Rb2MnZrSe4 [Fddd]
functional: r²SCAN+rVV10
average Bader volume of Rb: 31.0 Å3
average Bader volume of Mn: 15.3 Å3
average Bader volume of Zr: 15.7 Å3
average Bader volume of Se: 43.4 Å3

CePbKBr6 [P-31c, no. 163]
functional: r²SCAN+U
spin splitting between the valence band edges: 1.07 eV
width of the fully spin-polarized energy window above the CBM: 0.83 eV

EuBS3O12 [C2/c, no. 15]
functional: r2SCAN
average Bader volume of Eu: 15.0 Å3
average Bader volume of B: 1.1 Å3
average Bader volume of S: 3.4 Å3
average Bader volume of O: 15.1 Å3

Fe2HfSi2 [I4/mmm, no. 139]
functional: r2SCAN
avg. Bader charge (Hf): 1.63 e
avg. Bader charge (Fe): 0.04 e
avg. Bader charge (Si): -0.86 e

Pd6RuV2 [C2/m, no. 12]
functional: r2SCAN
mean atomic volume: 14.5 A^3/atom

Ru2BrCl5 [Pmmn, no. 59]
functional: r²SCAN+rVV10
magnitude of C_Q(Br): 288 MHz
maximum bromine nuclear quadrupole resonance (NQR) frequency: 147 MHz

Sn3Pt4Sr2Sb [P-4m2, no. 115]
functional: r2SCAN
interband part of Im ε(ω) at a photon energy of 3 eV: 5.8
interband part of Im ε(ω) at a photon energy of 5 eV: 7.0

NaMgHg2F8 [C2/m]
functional: HSE06
calculated band gap in one spin channel: 4.65 eV

Au4Zr [I4/m, no. 87]
functional: r2SCAN
bulk modulus K: 157 GPa

PbTl6Cl8 [R-3, no. 148]
functional: r²SCAN+rVV10
effective mass of conduction electrons within the a–b plane: 1.7 m_e
electron effective mass along [001]: 0.80 m_e

C11H21AlO6 [P-1, no. 2]
functional: r²SCAN+rVV10
heat of formation: -0.45 eV/atom

osmium diselenide [C2/m, no. 12]
functional: r²SCAN+rVV10
calculated electronic band gap: 0.68 eV